DFT results

Q: What does HSE06 give for the H_{i}–N_{O} complex in hexagonal La2O3 (space group P-3m1, #164) (charge +1, spin 1/2, on the O site with 6 La at a mean 2.73 Å, about C1 symmetry, nucleus: La with 6 O at 2.28 to 2.69 Å, 1 H at 2.52 Å and 1 N at 2.91 Å, 2.91 Å from the atom with the most spin) (remark: this charge is never the stable one; the isotropic part lacks core polarization)?
A: The A_iso(¹³⁹La) is 2.69 MHz and the lanthanum-139 axial hyperfine parameter b (with A∥ = a + 2b) is 11.2 MHz.